PBEsol predicts that AlAs [F4̄3m] ([221] tensile deformation with full transverse and shear relaxation) (remark: not checked against measurements) has an engineering strain at the peak of the tensile stress–strain curve of 20 %.